niobium diffusion along the Σ5 (310)[001] symmetric tilt grain boundary in fcc rhodium
functional: r²SCAN
remark: this method missed its lab check
energy of the segregated solute minus that at its most stable site in bulk Rh: -0.22 eV